Simulation summary

r2SCAN+rVV10 gives the (100) orthorhombic rubidium copper selenide Rb3Cu5Se5 surface (Imm2) a surface energy of 0.4 J/m².

r2SCAN+rVV10 gives the (103) tetragonal WSi2 surface a surface energy of 2.9 J/m².

DFT (r2SCAN) predicts that the (011) monoclinic BaAl2Si2O8 surface (P21/c) has a surface energy of 1.2 J/m².

DFT (r2SCAN) predicts that the (01-13) trigonal Sc3Ni2AuSnSb2 surface (P3m1) (NSP calculation) (remark: may be polar) has a surface energy of 1.5 J/m².